DFT results

Calculations on the (112) surface of V2Ru4ZnSn in P4/mmm with r²SCAN yield a WF of 4.6 eV.

Calculations on a (210)-oriented MgPtGe surface in #62 with r²SCAN yield a WF of 4.3 eV.

Calculations on the (01-11) surface of SrGe8 in P-3m1 with r²SCAN yield a WF of 4.5 eV.

With r²SCAN, we obtain for a (100)-oriented Ca3WN3 surface in #63 a WF of 2.3 eV.

Calculations on a (01-12)-oriented NbSe surface in #166 with r²SCAN yield a WF of 3.7 eV.

Calculations on the (10-11) surface of Y5Ni2Rh3 in R-3m with r²SCAN yield a WF of 3.0 eV.

With r²SCAN, we obtain for a (100)-oriented Sn4As3Se surface in #139 a WF of 4.5 eV.

Calculations on a (110)-oriented Ba2ZrNbO6 surface in #225 with r²SCAN yield a WF of 2.5 eV.